Task: estimate the ωB97M-V//r2SCAN+rVV10 result for the reaction Al(NH2)* + 2 F* → AlF2(NH2)(g) at the added Al atom (originally bonded to 5 F) on α-AlF₃(01-12) with one extra AlF₃ formula unit (1.92 nm² cell) (remark: not checked against measurements).
Answer: energy change on desorption of the etch product 3.82 eV

Q: What does r2SCAN+rVV10 give for the reaction Co(N2H4)2* + 2 Cl* → Co vacancy + CoCl2(N2H4)2(g) at a top Co atom (originally bonded to 5 Cl) on CoCl₂(10-14) (1.49 nm² cell) (remark: not checked against measurements; another spin state is close in energy)?
A: The energy change on desorption of the etch product is 3.11 eV.

Q: What does r2SCAN+rVV10 give for the reaction Ti(HCOO)4* → Ti vacancy + Ti(HCOO)4(g) at a top Ti atom (originally bonded to 4 O and 2 F) on fluorinated anatase TiO₂(101) surface bearing 10.3 F per nm² (1.16 nm² cell) (remark: not checked against measurements)?
A: The energy change on desorption of the etch product is 3.52 eV.

Task: estimate the RPBE//r2SCAN+rVV10 result for the reaction GaCl3(CO)* + 3 H* (on O) → Ga vacancy holding 3 H + GaCl3(CO)(g) at a top Ga atom (originally bonded to 3 O) on clean β-Ga₂O₃(010) (1.37 nm² cell) (remark: not checked against measurements; a state may be metastable; the surface is metastable, as it has a lower form).
Answer: energy change on desorption of the etch product 1.10 eV